DFT results

Compound, Symmetry, System, Functional, Remark, Result
Nb4SiC2, Cmcm, "Sb substituting for Si, 1 in 6", r²SCAN+SOC, -, mean density of states in a window of roughly ±0.4 eV centred on EF 0.411 states/eV per atom
trigonal Hf2SnS4Se2, P3m1, "Bi on the S site (BiS) (site 4 of 4), 1 out of 16", GGA-PBEsol, doubtful: it includes the strain energy of another functional's geometry, substitutional energy 3.10 eV
TiNbV, P4/nmm, "(110) surface, 6.7 Å film", HSE, -, mean density of states in a window of roughly ±0.2 eV centred on EF 0.828 states/eV per atom
rhombohedral Y8SiAs4S3, R-3m, "Sb on the As site (SbAs) (site 1 of 2), 1 out of 8", r²SCAN+D3(BJ), -, substitutional energy 1.21 eV